Simulation summary

Q: What does DD-PBE0 on HSE06 geometries give for the Cl_O–F_i pair in baddeleyite (ZrO2) (charge -1, spin 1/2, on the O site with 3 Zr at a mean 2.09 Å, about C1 symmetry, nucleus: Zr with 7 O at 2.04 to 2.35 Å and 1 Cl at 3.26 Å, 4.01 Å from the atom with the most spin) (remark: hardly checked against measurements for such a metal; the orbital term is left out, and may be large; the isotropic part lacks core polarization)?
A: The axial hyperfine parameter b of ⁹¹Zr (defined by A∥ = a + 2b) is 0.90 MHz.